Calculations on cubic ZrSrO3 (No. 221) with GGA-PBE yield a calculated band gap of 3.3 eV.

Calculations on VNbC (P3m1) with PET-OMat-S (machine-learned potential) (remark: without LO-TO splitting) yield a highest zone-center phonon of 612 cm-1.